With r²SCAN, we obtain for Mo₂Hf₂C₃ in R3̄m, No. 166 a density of 11.19 g/cm³, a decomposition energy (negative if stable) of 42 meV per atom, a cohesive energy of the solid of 7.32 eV atom⁻¹ and a total density of states (TDOS) at EF of 0.37 per eV per atom.
Calculations on Ag8Nb(BC4N4)7(CN)4 in R3 with r²SCAN yield a density of 2.04 g/cm³, a decomposition energy (negative if stable) of 617 meV per atom and a cohesive energy of the solid of 5.54 eV atom⁻¹.
Calculations on ZnSnB₂O₆ in R3̄, No. 148 with r²SCAN yield a density of 5.20 g/cm³, a decomposition energy (negative if stable) of 5 meV per atom and a cohesive energy of the solid of 5.58 eV atom⁻¹.
With r2SCAN+rVV10, we obtain for NaGeSbTe₃ in P3m1, No. 156 a density of 5.60 g/cm³, a decomposition energy (negative if stable) of 23 meV per atom and a cohesive energy of the solid of 2.93 eV atom⁻¹. In the lab, Ge0.5Na0.5Sb0.5Te1.5 (alloy, cubic, Fm-3m) shows a density of 5.64 g/cm³ (X-ray density, metastable, quenched).
With r²SCAN, we obtain for Sc2HfN in Immm a density of 6.47 g/cm³, a decomposition energy (negative if stable) of 98 meV per atom, a cohesive energy of the solid of 5.81 eV atom⁻¹ and a total density of states (TDOS) at EF of 0.80 per eV per atom.
Calculations on VSe in Pnma, No. 62 (NM calculation) with r²SCAN yield a density of 6.77 g/cm³, a cohesive energy of the solid of 4.28 eV atom⁻¹ and a total density of states (TDOS) at EF of 0.475 per eV per atom.
With r²SCAN, we obtain for Pd₁₃B₂ in P1̄, No. 2 a density of 11.03 g/cm³, a decomposition energy (negative if stable) of 18 meV per atom, a cohesive energy of the solid of 4.55 eV atom⁻¹ and a total density of states (TDOS) at EF of 0.72 per eV per atom.
Calculations on defect chalcopyrite Ga₂ZnS₄ in I4̄, No. 82 with r²SCAN yield a density of 3.77 g/cm³, a decomposition energy (negative if stable) of -30 meV per atom and a cohesive energy of the solid of 3.60 eV atom⁻¹. Experimentally, it has a density of 3.8 g/cm³ (defect chalcopyrite, structure uncertain).
Calculations on beta-CuPd with r²SCAN yield a density of 10.67 g/cm³, a cohesive energy of the solid of 4.12 eV atom⁻¹ and a total density of states (TDOS) at EF of 0.554 per eV per atom.
With r²SCAN, we obtain for HfTa11Si24 in C2 a density of 9.03 g/cm³, a decomposition energy (negative if stable) of 8 meV per atom, a cohesive energy of the solid of 6.18 eV atom⁻¹ and a total density of states (TDOS) at EF of 0.33 per eV per atom.
Calculations on Cu₆YO₈I in Fm3̄m, No. 225 with r²SCAN yield a density of 6.10 g/cm³, a decomposition energy (negative if stable) of -3 meV per atom, a cohesive energy of the solid of 4.44 eV atom⁻¹ and a total density of states (TDOS) at EF of 0.21 per eV per atom.
Calculations on Al₂GeSe in P4̄m2, No. 115 with r2SCAN+rVV10 yield a density of 3.63 g/cm³, a decomposition energy (negative if stable) of 32 meV per atom and a cohesive energy of the solid of 3.97 eV atom⁻¹.
Calculations on Al₁₆Sr₇GeSi₁₆O₆₄ in P3̄, No. 147 (NM calculation) with r²SCAN yield a density of 3.05 g/cm³ and a cohesive energy of the solid of 6.37 eV atom⁻¹.
Calculations on Cu₈Ge₃ in C2/m, No. 12 with r2SCAN+rVV10 yield a density of 8.83 g/cm³, a decomposition energy (negative if stable) of 48 meV per atom, a cohesive energy of the solid of 4.06 eV atom⁻¹ and a total density of states (TDOS) at EF of 0.31 per eV per atom.
With r²SCAN, we obtain for Zn₂BaAs₂ in P3̄m1, No. 164 a density of 5.76 g/cm³, a decomposition energy (negative if stable) of 39 meV per atom and a cohesive energy of the solid of 2.94 eV atom⁻¹.
Calculations on La3GaSe6 in Cmc21 with r²SCAN yield a density of 5.37 g/cm³, a decomposition energy (negative if stable) of 2 meV per atom and a cohesive energy of the solid of 4.92 eV atom⁻¹.
With r²SCAN, we obtain for Mn2FeGeN in P4/mmm a density of 6.86 g/cm³, a decomposition energy (negative if stable) of 90 meV per atom, a cohesive energy of the solid of 4.22 eV atom⁻¹ and a total density of states (TDOS) at EF of 0.34 per eV per atom.
With r2SCAN+rVV10, we obtain for AlLi₅Cl₈ in Cmmm, No. 65 a density of 2.22 g/cm³, a decomposition energy (negative if stable) of 3 meV per atom and a cohesive energy of the solid of 3.64 eV atom⁻¹.
Calculations on WZnF₆ in R3̄, No. 148 with r²SCAN yield a density of 5.73 g/cm³, a decomposition energy (negative if stable) of 76 meV per atom and a cohesive energy of the solid of 4.42 eV atom⁻¹.
With r²SCAN, we obtain for Al₂Pt₃Sr in P6/mmm, No. 191 a density of 11.03 g/cm³, a decomposition energy (negative if stable) of -37 meV per atom, a cohesive energy of the solid of 5.44 eV atom⁻¹ and a total density of states (TDOS) at EF of 0.22 per eV per atom.
With r2SCAN+rVV10, we obtain for ZnCu₂GeTeS₃ in Cm, No. 8 a density of 5.03 g/cm³, a decomposition energy (negative if stable) of 50 meV per atom and a cohesive energy of the solid of 3.65 eV atom⁻¹.
With r2SCAN+rVV10, we obtain for TlNaTe in P4/nmm, No. 129 a density of 6.19 g/cm³, a decomposition energy (negative if stable) of 36 meV per atom and a cohesive energy of the solid of 2.68 eV atom⁻¹.
Calculations on Nd₂SrSe₄ in I4̄2d, No. 122 with r2SCAN+rVV10 yield a density of 6.28 g/cm³ and a decomposition energy (negative if stable) of -2 meV per atom.
Calculations on α-VNaO₂ with r²SCAN yield a density of 4.27 g/cm³.